DD-PBE0 on HSE06 geometries run on monoclinic ZrO2 in P21/c, S on O's site, charge -1, spin 1/2, on the O site with 3 Zr at a mean 2.09 Å, about C1 symmetry, nucleus: Zr with 7 O at 2.06 to 2.30 Å, 5.63 Å from the atom with the most spin (remark: hardly checked against measurements for such a metal; much of the isotropic part may be the PAW potential's error; the isotropic part is numerically unsure by about 3 MHz; the orbital term is left out, and may be large; the isotropic part lacks core polarization) finished: isotropic ⁹¹Zr hyperfine coupling a = -5.21 MHz